Simulation summary

| formula | symmetry | case | functional | result |
|---|---|---|---|---|
| Al6CuIr | P4/mmm | - | HISS+SOC | density of states within about 0.2 eV of the Fermi level 0.295 states/eV per atom |
| Cr2MoNb2Ta | Cmmm | - | DFT (r2SCAN) | density of states within about 0.2 eV of the Fermi level 0.765 states/eV per atom |
| In3Ni2 | P-3m1 | +1.6% axial strain along [11-20] at fixed cross-section | AM05 | density of states within about 0.2 eV of the Fermi level 0.347 states/eV per atom |
| WRuAg2 | Amm2 | - | hybrid DFT (HSE06) | density of states within about 0.2 eV of the Fermi level 0.390 states/eV per atom |
| MoRh2Al3 | P4/mmm | - | DFT (PBEsol) | density of states within about 0.2 eV of the Fermi level 0.705 states/eV per atom; shear modulus (Hill average) 68.57 GPa; Young's modulus (Hill average) 184.6 GPa; elastic constant C11 251.8 GPa; elastic constant C12 209.0 GPa; elastic constant C13 156.1 GPa |
| ordered Ru2Ge0.5Si0.5 | P4/mmm | - | WC | density of states within about 0.2 eV of the Fermi level 1.307 states/eV per atom |
| AlAuHf | P6_3/mmc | cell parameters taken from NbAuAl | hybrid DFT (HSE06) | density of states within about 0.2 eV of the Fermi level 0.559 states/eV per atom |
| Co2NiSn4 | R-3m | - | r²SCAN+rVV10 | density of states within about 0.2 eV of the Fermi level 0.575 states/eV per atom |
| Mo5Ru3 | P4/mmm | - | DFT (PBEsol) | density of states within about 0.2 eV of the Fermi level 1.331 states/eV per atom |
| Re2SSeTe2 | R3m | - | DFT (PBEsol) | density of states within about 0.2 eV of the Fermi level 0.925 states/eV per atom; spin polarisation near the Fermi level 29.48 %; largest spin moment on one atom 0.637 μB |
| CoPtSe4 | P2/m | uniaxial strain ε = +1.5% along [010] | DFT (r2SCAN) | density of states within about 0.2 eV of the Fermi level 0.284 states/eV per atom |
| Au7Pd | Fm-3m | - | hybrid DFT (HSE06) | density of states within about 0.2 eV of the Fermi level 0.223 states/eV per atom |